First-principles data

compound; space group; system; method; remark; result
SrY2Se4; P2/m; -; HSE06; -; mean nearest-neighbour (NN) distance of selenium for a coordination number of 4 2.926 Å
Al2Ga2N2PAs; Amm2; 1/1 SL; r²SCAN; doubtful; optical constant n at 193 nm 2.420
Na2SrSeS; P-3m1; 4/4 SL; GGA-PBEsol; -; harmonic average of the effective mass of holes over crystal directions 0.778 m0
NiAs-type TiSe; -; -; HSE06; -; calculated VBM–CBM gap 0.0 eV
D03 TaW3; -; -; GGA-PBEsol; -; density of electronic states g(E) within roughly 0.4 eV on either side of the Fermi level 0.404 states/eV per atom
Ni2AsSe2; -; two-dimensional structure, double layer, interlayer rotation 180°, Se at the As top site; r2SCAN+D3(BJ); -; "density of electronic states g(E) within roughly 0.2 eV on either side of the Fermi level 0.469 states/eV per atom; interlayer binding energy of the bilayer 0.552 J m⁻²"
ScBi; P63/mmc; -; mBEEF; -; density of electronic states g(E) within roughly 0.4 eV on either side of the Fermi level 0.241 states/eV per atom
TaSbRh6; P4/mmm; 1/1 SL; HISS; -; average volume per atom 14 Å^3/atom